nickel monogermanide (No. 59), (010) surface, 8.4 Å film by GGA-PBE → surface energy 1.09 J/m^2
wurtzite gallium monophosphide, (10-10) surface, 13.3 Å film by GGA-PBEsol → surface energy 0.75 J/m^2; vs experimental value: GaP (F-43m): surface energy 2 J/m² (single crystal, (111) face, indentation bend fracture)
RhAl3 intermetallic (No. 221), (111) surface, 8.9 Å film by SevenNet-l3i5 (machine-learned potential) → surface energy 0.62 J/m^2
B11 TiCu, (001) surface, 17.5 Å film by GGA-PBEsol → surface energy 2.73 J/m^2
rock-salt magnesium monoxide, (001) surface, 8.5 Å film by revPBE (remark: doubtful: it includes the strain energy of another functional's geometry) → surface energy 0.72 J/m^2; vs experimental value: surface energy 1.2 J/m² (rock-salt, (001) face)
zirconium molybdenum phosphide (ZrMoP2) (No. 44), (010) surface, 6.8 Å film by PET-OMat-S (machine-learned potential) → surface energy 1.68 J/m^2
Ti (Fm-3m), (110) surface, 22.9 Å film by GGA-PBEsol → surface energy 2.08 J/m^2; vs experimental value: Ti (P63/mmc): mean surface energy 1.7 J/m²
zirconium titanate (No. 18), (010) surface, 10.3 Å film by GGA-PBEsol (remark: doubtful: it includes the strain energy of another functional's geometry) → surface energy 1.23 J/m^2